DFT results

Ge3Si3N8 [Pm]; DFT (PBEsol); average volume per atom: 11.5 Å³ per atom